PBEsol ΔSCF on r2SCAN+rVV10 geometries run on am-SiO2 with a surface OH concentration of 4.1 per nm², C atom (in C5H13O2Si; bonded to 3 H and O; one of 2 alike) of the adsorbed product of the step O-H* + Si(nPr)(OMe)3 → O-Si(nPr)(OMe)2* + MeOH, coverage 0.69 per nm² (remark: its lab check passed, but had no case like this; one small patch, and a learned potential made the glass; the surface is metastable, as it has a lower form; the product may have lower forms) finished: C 1s BE (vs. E_vac of the adsorbate-free surface, one-point calibration to experiment) = 292.43 eV
r2SCAN ΔSCF on r2SCAN+rVV10 geometries run on hydroxylated monoclinic ZrO2(-111) surface (4.5 bridging OH/nm²), C atom (bonded to 2 C and O) of intact adsorbed hexafluoroacetylacetone (enol), coverage 0.75 per nm² (remark: its lab check passed, but had no case like this; at best metastable, as a reacted form is lower; a bond of the surface opens) finished: C 1s BE (vs. E_vac of the adsorbate-free surface, one-point calibration to experiment) = 291.94 eV